{"compound": "Pb2HgS2I2", "space_group": "#12", "system": "Pb_Hg^0 defect, supercell of 35 atoms", "method": "HSEsol", "calculated width of the largest electronic gap close to EF [eV]": 2.470, "calculated energy separation between the highest filled and lowest empty states [eV]": 2.470}
{"compound": "KNaTl2O2", "space_group": "#8", "method": "HSE06", "calculated width of the largest electronic gap close to EF [eV]": 1.706, "calculated energy separation between the highest filled and lowest empty states [eV]": 1.706}
{"compound": "orthorhombic ZnSiN2", "method": "DD-RSH-CAM", "calculated width of the largest electronic gap close to EF [eV]": 5.653, "calculated energy separation between the highest filled and lowest empty states [eV]": 5.653}
{"compound": "ScTlGeBr6", "space_group": "P312", "method": "LDA", "calculated width of the largest electronic gap close to EF [eV]": 2.484, "calculated energy separation between the highest filled and lowest empty states [eV]": 2.484}
{"compound": "Ge4SSeTe2", "space_group": "R3m", "method": "AM05", "calculated width of the largest electronic gap close to EF [eV]": 0.365, "calculated energy separation between the highest filled and lowest empty states [eV]": 0.365}
{"compound": "Ca5MgS6", "space_group": "#12", "system": "In_Ca defect (site 1 of 3), doped with 5% indium", "method": "TM", "calculated width of the largest electronic gap close to EF [eV]": 1.699, "calculated energy separation between the highest filled and lowest empty states [eV]": 0.251}
{"compound": "SnSi2Ge3", "space_group": "P-4m2", "system": "Sb substituting for Ge (site 2 of 4), 1 in 12", "method": "HSE06", "calculated width of the largest electronic gap close to EF [eV]": 0.329, "calculated energy separation between the highest filled and lowest empty states [eV]": 0.000}
{"compound": "ordered MoSe1.25Te0.75", "space_group": "#6", "system": "I_Te defect (site 2 of 3), 1 out of 6", "method": "HSE06+D3(BJ)", "calculated width of the largest electronic gap close to EF [eV]": 0.963, "calculated energy separation between the highest filled and lowest empty states [eV]": 0.000}
{"compound": "stannite Cu2CdSnTe4", "system": "Pb_Cd defect, 1 out of 4", "method": "r2SCAN", "calculated width of the largest electronic gap close to EF [eV]": 0.321, "calculated energy separation between the highest filled and lowest empty states [eV]": 0.000}
{"compound": "GeBi4STe6", "space_group": "#164", "method": "DD-RSH-CAM", "calculated width of the largest electronic gap close to EF [eV]": 0.616, "calculated energy separation between the highest filled and lowest empty states [eV]": 0.616}
{"compound": "AgMnInTe3", "space_group": "#1", "system": "Se_Te defect (next to 1 Ag, 1 In and 2 Mn), 1 out of 18", "method": "HSE06", "calculated width of the largest electronic gap close to EF [eV]": 1.246, "calculated energy separation between the highest filled and lowest empty states [eV]": 1.246, "net spin magnetization integrated over the cell [Bohr magnetons]": 0.000, "maximum atom-resolved spin moment [Bohr magnetons]": 4.578}
{"compound": "MgGa2SnN4", "space_group": "I-42m", "system": "In substituting for Sn, 1 in 4", "method": "LDA", "remark": "doubtful", "calculated width of the largest electronic gap close to EF [eV]": 1.205}
{"compound": "AgCd2GaS2Se2", "space_group": "Cm", "system": "Te substituting for Se (next to 3 Cd and 1 Ga), 1 in 8", "method": "evGW@r²SCAN", "calculated width of the largest electronic gap close to EF [eV]": 0.826, "calculated energy separation between the highest filled and lowest empty states [eV]": 0.826}
{"compound": "Ca5VO6", "space_group": "#12", "system": "v_Ca^0 defect (site 2 of 3), supercell of 36 atoms", "method": "HSE06", "remark": "not the ground state; doubtful", "calculated width of the largest electronic gap close to EF [eV]": 2.482}
{"compound": "Na2NiFeF7", "space_group": "#74", "system": "V_Fe^0 defect, supercell of 44 atoms", "method": "HSEsol", "remark": "not the ground state; doubtful: the run may have ended in a false, metastable or unconverged electronic or spin state", "calculated width of the largest electronic gap close to EF [eV]": 1.087, "calculated energy separation between the highest filled and lowest empty states [eV]": 0.000}
{"compound": "Cu2HgSiSe4", "space_group": "#31", "system": "Fe_Si defect, 1 out of 4", "method": "M05-2X", "calculated width of the largest electronic gap close to EF [eV]": 1.941, "calculated energy separation between the highest filled and lowest empty states [eV]": 0.000, "net spin magnetization integrated over the cell [Bohr magnetons]": 4, "maximum atom-resolved spin moment [Bohr magnetons]": 3.996}
{"compound": "AgZn2InS4", "space_group": "I-42m", "method": "HSE06", "calculated width of the largest electronic gap close to EF [eV]": 2.179, "calculated energy separation between the highest filled and lowest empty states [eV]": 2.179, "experiment": "Ag0.5In0.5ZnS2 (alloy): optical gap = 1.95 eV (solid solution of ZnS and AgInS2)"}
{"compound": "Cs2CoSiO4", "space_group": "#36", "system": "Al_Si defect, 1 out of 4", "method": "r2SCAN", "calculated width of the largest electronic gap close to EF [eV]": 1.415, "calculated energy separation between the highest filled and lowest empty states [eV]": 0.000}
{"compound": "LiFeC2O6", "space_group": "#148", "system": "F_O defect, 1 out of 24", "method": "DD-PBE0", "remark": "not the ground state", "calculated width of the largest electronic gap close to EF [eV]": 1.863, "calculated energy separation between the highest filled and lowest empty states [eV]": 0.863, "net spin magnetization integrated over the cell [Bohr magnetons]": 19, "maximum atom-resolved spin moment [Bohr magnetons]": 4.196}
{"compound": "Li2TeI6", "system": "2D form", "method": "HSE06", "calculated width of the largest electronic gap close to EF [eV]": 2.853, "calculated energy separation between the highest filled and lowest empty states [eV]": 2.853}
{"compound": "ordered Cs0.5Rb0.5S", "space_group": "#44", "method": "PBEsol", "calculated width of the largest electronic gap close to EF [eV]": 1.702, "calculated energy separation between the highest filled and lowest empty states [eV]": 1.702}
{"compound": "Pb3Sn2S3Se2", "space_group": "#8", "method": "HSE06", "remark": "doubtful: the cell's symmetry or starting geometry may have kept it from a lower structure", "calculated width of the largest electronic gap close to EF [eV]": 0.348, "calculated energy separation between the highest filled and lowest empty states [eV]": 0.348}
{"compound": "CsKCdPb", "space_group": "#40", "system": "As_Pb defect, 1 out of 8", "method": "HSE06", "calculated width of the largest electronic gap close to EF [eV]": 0.345, "calculated energy separation between the highest filled and lowest empty states [eV]": 0.000}
{"compound": "FrCuCl3", "space_group": "#15", "system": "V_Fr^0 defect, supercell of 30 atoms", "method": "CAM-B3LYP", "calculated width of the largest electronic gap close to EF [eV]": 2.570, "calculated energy separation between the highest filled and lowest empty states [eV]": 2.389, "net spin magnetization integrated over the cell [Bohr magnetons]": 7, "maximum atom-resolved spin moment [Bohr magnetons]": 0.732}